vdW-DF-cx gives the (001) surface of ScAgSe2 (P212121) (13.1 Å film) an ionization energy of 5.81 eV. DFT (LDA) predicts that the (101) surface plane of cadmium oxide (CdO) (I4/mcm) (8.0-Å-thick slab) has an ionization energy of 5.65 eV. PBEsol+D3(BJ) predicts that the (100) surface plane of beta-potassium borohydride (4.6-Å-thick slab) has an ionization energy of 6.61 eV. DFT-PBEsol gives the (10-10) surface plane of ZnPbF6 (R-3) (7.6-Å-thick slab) an ionization energy of 8.51 eV. MS0 predicts that the (100) surface plane of Ag2ZnSiO4 (I-4) (7.4-Å-thick slab) has an ionization energy of 6.38 eV. r²SCAN+rVV10 predicts that the (11-20) surface plane of RbFeO6I (P312) (5.0-Å-thick slab) has an ionization energy of 7.04 eV. DFT (LDA) gives the (101) surface plane of Zr2N2O (I4/mmm) (7.5-Å-thick slab) an ionization energy of 5.32 eV. WC predicts that the (010) surface plane of ordered Mg0.5Hg0.5S (Cm) (5.7-Å-thick slab) has an ionization energy of 5.43 eV. PBEsol+D3(BJ) gives a nanosheet of gallium(III) selenide (Ga2Se3) (C2/m) (1-layer-thick film) an ionization energy of 5.15 eV. DFT-PBEsol predicts that the (010) surface of BaSr5O6 (C2/m) (11.0 Å film) has an ionization energy of 3.13 eV. DFT-HSE06 gives a slab model of the (10-10) surface of Rb2AgRhCl6 (thickness t ≈ 12 Å (ordered-cell indices), Cs substitution at the outermost Rb sites) an ionization energy of 5.74 eV. HISS predicts that the (010) surface of Cs2AgCuO4 (Amm2) (10.4 Å film) has an ionization energy of 5.35 eV. DFT-HSE06 predicts that a neutral Sc vacancy in a sheet of ScInS3 (20-atom cell) (remark: doubtful: the cell, or its vacuum, may be too small for this result) has an ionization energy of 6.94 eV. DFT-PBEsol predicts that a slab model of the (100) surface of YInGaN3 (thickness t ≈ 11 Å (ordered-cell indices), Sb substitution at the outermost N sites) has an ionization energy of 4.19 eV. DFT-PBEsol gives the (010) surface plane of Sn2Te5 (C2/m) (4.3-Å-thick slab) an ionization energy of 4.95 eV. DFT (LDA) gives a sheet of Ca2In2S5 (P-3m1) (1 layer) an ionization energy of 5.66 eV. DFT-PBEsol predicts that the (001) surface of Y2HfO5 (Cmcm) (16.1 Å film) has an ionization energy of 4.37 eV. DFT-HSE06 predicts that the (010) surface of MnVSb2O8 (Cmmm) (9.8 Å film) has an ionization energy of 6.53 eV. DFT-PBEsol predicts that a sulfur substitutional on iodine in a sheet of cadmium iodide (CdI2) (site fraction 1/24) has an ionization energy of 6.25 eV. DFT-HSE06 gives the (100) surface plane of In5N2PAs2 (Imm2) (7.8-Å-thick slab) an ionization energy of 5.52 eV. DFT-PBEsol predicts that the (100) surface of Li2CdSiS4 (I-4) (14.0 Å film) has an ionization energy of 5.72 eV. HISS gives the (010) surface of BiSb3Te6 (P21/m) (4.3 Å film) an ionization energy of 5.62 eV. DFT-HSE06 predicts that Al substituting for Ge in a sheet of GeO (6.25% Al) (remark: doubtful) has an ionization energy of 4.72 eV. r²SCAN+rVV10 gives the (010) surface plane of FeSbSe (P21/c) (12.1-Å-thick slab) an ionization energy of 4.81 eV. HISS predicts that the (110) surface plane of Mg2ZnS2Se (Cmc21) (6.0-Å-thick slab) has an ionization energy of 7.30 eV. PBEsol+D3(BJ) gives the (001) surface of CaMgS2 (Cmcm) (8.2 Å film) an ionization energy of 5.19 eV. TM gives a nanosheet of SnZnTe2 (P63mc) (2 monolayers) (remark: doubtful) an ionization energy of 5.69 eV. DFT-HSE06 predicts that the (100) surface plane of SrCaMgAsSb (Cmc21) (6.7-Å-thick slab) has an ionization energy of 3.93 eV. HISS predicts that the (10-11) surface plane of Eu2O2S (P-3m1) (8.9-Å-thick slab) has an ionization energy of 2.39 eV. DFT-HSE06 predicts that the (100) surface plane of ordered Sr0.8Ca0.2S (I4/mmm) (8.4-Å-thick slab) has an ionization energy of 4.82 eV. DFT-PBEsol gives the (010) surface plane of In3BAs2Sb2 (Cm) (6.3-Å-thick slab) an ionization energy of 4.80 eV. DFT-r2SCAN predicts that the (100) surface plane of Cs2HgClBr3 (Immm) (10.9-Å-thick slab) has an ionization energy of 5.53 eV.